Calculated properties

crystal & space group & theory & result \\
\hline
Li4P2S6 & P-31m & HSE06+D3 & net magnetization 0.0 μB per atom \\
CH5B5 & P-1 & hybrid DFT (HSE06) & calculated smallest direct band-gap energy E$_{g}$,dir 7.06 eV \\
LaIr2B2 & I4/mmm & DFT-PBEsol & net magnetization 0.0 μB per atom \\
TiMn2B4 & Immm & DFT (r2SCAN) & ΔH$_{f}$ -0.7 eV per atom \\